Calculated properties

Q: What does PBEsol give for the neutral palladium vacancy (site 2 of 5) in tetragonal HfPd14Ag in P4/mmm, #123 (calculated in a cell of 32 atoms)?
A: The density of states within about 0.4 eV of the Fermi energy is 1.104 states/eV per atom.

Q: What does PBEsol give for the neutral chlorine vacancy (4-fold site) in a sheet of LiZnCl3 (calculated in a cell of 40 atoms)?
A: The calculated largest spacing between adjacent energy levels near the Fermi level is 2.707 eV and the calculated HOMO-LUMO gap is 0.866 eV.

Q: What does HSE06 give for tetragonal Nb2MoGa2(100) surface in P4/mbm, #127 (d_slab = 10.1 Å)?
A: The density of states within about 0.2 eV of the Fermi energy is 0.502 states/eV per atom.

Task: estimate the r2SCAN result for monoclinic ordered Ba0.5Ca1.5AuO2Cl in Pm, #6.
Answer: atomic volume 20 Å^3/atom